First-principles data

Crystal, Symmetry, Theory, Remark, Result
monoclinic BaB₃C₂N, #5, HSE06, -, "strongest infrared line in HSE06 1278 cm⁻¹; strength of the strongest infrared line in HSE06 3394 km/mol per formula unit; strength per volume of all the infrared lines in HSE06 84.82 km/mol per Å³; share of the strongest infrared line in the strength of all, in HSE06 43 %; highest vibration at Γ, without the longitudinal shift, in HSE06 1286 cm⁻¹"
P4S10, R3, HSE06+D3, with a line 93% as strong at 710 cm⁻¹, strongest infrared line in HSE06 546 cm⁻¹
ClF·HF, P21, HSE06+D3, relaxed again to a c axis 7% longer than its try's, "strongest infrared line in HSE06 2960 cm⁻¹; highest vibration at Γ, without the longitudinal shift, in HSE06 3409 cm⁻¹"